formula & symmetry & theory & remark & ΔH$_{f}$ [eV atom⁻¹] \\
\hline
YScTa$_{2}$O$_{8}$ & No. 3 & WC & doubtful: it includes the strain energy of another functional's geometry & -3.39 \\
LiBaPdH3 & P63/mmc & WC & - & -0.49 \\